DFT results

Task: estimate the MACE-MPA-0 (machine-learned potential) result for Hf2Zr2SO5 (P1, No. 1) (remark: doubtful: the cell and its end members may not have kept one structure).
Answer: energy of mixing from HfZrS3 and HfZrO3 in the C2/m structure -44.89 meV/atom